Simulation summary

Crystal	System	Theory	Remark	Result
amorphous Al2O3 with 7.2 OH per nm²	reaction MoCl5 → MoCl4* + Cl* at a full inhibitor layer of hexafluoroacetylacetone (enol) (bound by Hhfac + OH* → C5HO2F6* + H2O; 2.7 per nm²), 1.11 nm² cell	rev-vdW-DF2//r²SCAN+rVV10	not checked against measurements; an unconfirmed saddle; one patch of a glass that a learned potential made; the slab has a lower form	transition-state energy (relative to the separated reactants) 1.72 eV; activation barrier (from the adsorbed state) 2.13 eV; shift of the transition-state energy by the inhibitor (inhibited less uninhibited surface, each at its best site) 3.13 eV
surface reaction CH3OH(ads) + Cl(ads) → CH3O(ads) + HCl(ads) on Ir(111)	-	optB88-vdW//rev-vdW-DF2	not checked against measurements	reaction energy (each species adsorbed separately) 1.28 eV